First-principles data

the reaction Ni(iPr-amd)2* → Ni(CH3CH(CH2)NC(CH3)NCH(CH3)CH3)(iPr-amd)* + H* on Al/Ni-terminated NiAl(110) precovered with 0.6 iPr-amd per nm² (1.64 nm² cell, iPr-amd: N,N'-diisopropylacetamidinate) was studied in optB88-vdW//rev-vdW-DF2 (remark: the same calculation in rev-vdW-DF2 missed its lab check on clean surfaces' barriers; the layer rearranges into a higher form than its reference, and a lower one may exist), where its activation barrier from the adsorbed reactant equals 1.12 eV.

Within optB88-vdW//rev-vdW-DF2, the reaction Ru(CH2CHCH2)2(cod)* → Ru(CH2CHCH2)(CH2CCH2)(cod)* + H* on Ru(0001) precovered with 7.5 CO per nm² (1.59 nm² cell, cod: 1,5-cyclooctadiene) (remark: the same calculation in rev-vdW-DF2 missed its lab check on clean surfaces' barriers) is found to have an activation barrier from the adsorbed reactant of 0.64 eV.